## post-reactive complex for Rh(CH2CHCH2)3 + Si2Cl6 → Rh(CH2CHCH2)2(SiCl3) + SiCl3CH2CHCH2 (silylation, gas phase), calculated as a singlet
ωB97M-V//ωB97X-D3(BJ) results
remark: not checked against measurements
enthalpy at 298 K relative to the separated reactants: -157.6 kJ/mol